Simulation summary

When a (100)-oriented surface of tetragonal MgGa<sub>2</sub>Al<sub>2</sub> (I4/mmm) (10.3 Å film) is calculated with HISS (remark: doubtful), the density of states within about 0.2 eV of the Fermi level is 0.310 states/eV per atom.